Computed values

DFT-r2SCAN gives a neutral Vac_Hf center (next to 3 Hf, 1 Nb and 12 V) in Hf3NbV8 (Cm, monoclinic) (36-atom supercell, elemental reference states) a defect formation energy of 3.71 eV.
DFT-HSE06 gives a neutral Nb vacancy (next to 1 Ge and 13 Nb) in Nb8Ge (Fmmm) (36-atom cell, Ge-rich) (remark: doubtful: it includes the strain energy of another functional's geometry) a defect formation energy of 3.01 eV.
DFT-r2SCAN predicts that a neutral V_Mo center (site 1 of 3) in AgMo7 (P4/mmm, tetragonal) (Mo-rich environment, 32 atoms per supercell) has a defect formation energy of 1.89 eV.
DFT-HSE06 predicts that a neutral N_i center in O4PtRu (P21/c, monoclinic) (24-atom supercell, elemental reference states) (remark: doubtful: it includes the strain energy of another functional's geometry) has a defect formation energy of 3.83 eV.
PET-OMat-S (machine-learned potential) gives a neutral N_i center in AsTe3Y4 (Cmmm, orthorhombic) (32-atom supercell, elemental reference states) a defect formation energy of -1.02 eV.
DFT-r2SCAN gives a neutral V_Mn center in kieserite-type H2MnO5Se (36-atom supercell, elemental reference states) (remark: not the ground state) a defect formation energy of 4.83 eV.
PET-MAD-S 1.6 (machine-learned potential) gives a neutral V_Pd center (site 3 of 3) in As3La2PPd4 (P-4m2, tetragonal) (40-atom supercell, elemental reference states) a defect formation energy of 1.30 eV.
DFT-PBEsol gives a neutral P_As center (site 1 of 5) in As5Ga6InP2 (Imm2, orthorhombic) (28-atom supercell, elemental reference states) a defect formation energy of -0.14 eV.
DFT-r2SCAN gives a neutral V_Te center (next to 1 Hg and 3 Mg) in HgMg2Te4Zn (Pm, monoclinic) (32-atom supercell, elemental reference states) a defect formation energy of 2.24 eV.
WC predicts that a neutral Pb_Zr center (17-fold site) in OPb3Zr5 (P63/mcm, hexagonal) (36-atom supercell, elemental reference states) (remark: doubtful: it includes the strain energy of another functional's geometry) has a defect formation energy of 2.06 eV.
rVV10 predicts that a neutral S vacancy (site 2 of 3) in InGa7Se5S3 (P3m1) (48-atom cell, from the pure elements) has a defect formation energy of 2.05 eV.
DFT-PBEsol gives a neutral N vacancy (site 3 of 3) in ScInGaN3 (C2) (36-atom cell, from the pure elements) a defect formation energy of 2.63 eV.
DFT-HSE06 gives a neutral Ag vacancy (8-fold site) in BaAg3In4 (P4/mmm) (32-atom cell, from the pure elements) (remark: doubtful: it includes the strain energy of another functional's geometry) a defect formation energy of 0.35 eV.
N12 predicts that a neutral O_i center in As2B5PSb2 (Imm2, orthorhombic) (50-atom supercell, elemental reference states) (remark: doubtful: it includes the strain energy of another functional's geometry) has a defect formation energy of -2.03 eV.
DFT-HSE06 gives a neutral V_Mo center (site 3 of 3) in Al4Mo11Nb (I-42m, tetragonal) (32-atom supercell, elemental reference states) (remark: doubtful: it includes the strain energy of another functional's geometry) a defect formation energy of 4.18 eV.
DFT-r2SCAN gives a neutral V_Zn center in Au6Sr2Zn3 (R-3c, rhombohedral) (44-atom supercell, elemental reference states) a defect formation energy of 0.94 eV.